Within r2SCAN, trigonal AlCo3Fe2 (space group P-3m1, trigonal) is found to have a bulk modulus of 207 GPa.
tetragonal Cd2IP (space group I-42d, tetragonal) was studied in strained cells' levels (r2SCAN, without spin-orbit coupling), where its CBM deformation potential E_def equals 3.8 eV.
a monoclinic AgLi3Mg8(111) slab (space group C2/m, monoclinic) was studied in r2SCAN, where its surface energy γ equals 0.82 J/m2.
monoclinic HfO4Rb4 (space group P2_1/c, monoclinic) was studied in r2SCAN, where its E_f equals -2.23 eV per atom.
trigonal BaGeO6Te (space group P312, trigonal) was studied in r2SCAN, where its volumetric mass density equals 5.44 g cm⁻³, its E_hull (compound itself excluded from the hull) equals -55 meV atom⁻¹ and its E_coh equals 4.76 eV per atom.
Within r2SCAN, monoclinic Hg2S3Zn (space group Cc, monoclinic) (temperature: 300) is found to have a lattice thermal conductivity along the most conductive direction at room temperature (BTE, r2SCAN) of 0.76 W/(m·K), a direction-averaged phonon thermal conductivity of the isotopically pure crystal at room temperature from the Boltzmann transport equation with r2SCAN of 0.59 W/(m·K), a four-phonon (4ph) share of scattering among the phonons responsible for heat transport at room temperature from the Peierls–Boltzmann equation in r2SCAN of 30.2 %, a phonon mean free path at 50% cumulative lattice thermal conductivity at room temperature (BTE, r2SCAN) of 7.2 nm, a κph,a (300 K, r2SCAN BTE) of 0.52 W/(m·K) and a κL along b at room temperature (r2SCAN, phonon BTE) of 0.47 W/(m·K).
V5O12 (space group P21/c) was studied in Meep, on r2SCAN+U with the gap of HSE06, where its 365 nm extinction ratio as a wire-grid polarizer equals 2.1 dB and its TM transmittance of the wire-grid polarizer at 365 nm equals 93 %.
Within HSE06, Al5Sb3Te3 (space group Pmm2) is found to have an E_f of -0.41 eV per atom.
monoclinic FMoNb15O40 (space group C2, monoclinic) was studied in r2SCAN, where its volume equals 13.9 A^3/atom.
Within r2SCAN, tetragonal Ga4GeSb2Se (space group I-4, tetragonal) is found to have a volumetric mass density of 5.33 g cm⁻³, an E_hull (compound itself excluded from the hull) of 18 meV atom⁻¹ and an E_coh of 3.13 eV per atom.
The (21-30) surface of CaTa2N3 (space group P63/mcm) was studied in r2SCAN, where its work function φ equals 2.89 eV.
Within HSE06, inverse spinel dizinc stannate (space group Imma, orthorhombic) is found to have an E_f of -1.58 eV per atom.
Within a fit to the RPA's screening (on r2SCAN's bands), SrCa2O3 (space group P-3m1) is found to have a range-separation parameter μ of 1.42 Å⁻¹.
Within HSE06, monoclinic Ca2MnO6Ta (space group P2_1/m, monoclinic) is found to have a calculated lowest direct bandgap of 2.49 eV.
Within self-consistent phonons (a learned potential corrected by r2SCAN, on DFT's structure as the potential relaxed it when warm), rhombohedral AlZn4 (space group R-3m, rhombohedral) (temperature: 300) is found to have a minimum static SCPH frequency in the supercell at room temperature with a machine-learned potential corrected to r2SCAN of 32 cm⁻¹, a static frequency of the softest cell-doubling mode at room temperature (SCPH, r2SCAN-corrected potential) of 32 cm⁻¹, a static frequency of the lowest Γ-point optical phonon at room temperature from SCPH with an r2SCAN-corrected potential of 58 cm⁻¹, a degree of anharmonicity at room temperature with zero-point vibrations included (SCPH, ML potential corrected to r2SCAN) of 0.34, an equilibrium volume at room temperature (SCPH, r2SCAN-corrected MLIP) of 15.06 A^3/atom and a vibrational contribution to the free energy at room temperature by SCPH with an interatomic potential corrected to the r2SCAN level of -37.4 meV atom⁻¹.
rhombohedral Cd4Se5Zn (space group R3m, rhombohedral) was studied in r2SCAN, where its lattice thermal conductivity along the most conductive direction at room temperature (BTE, r2SCAN) equals 4.42 W/(m·K).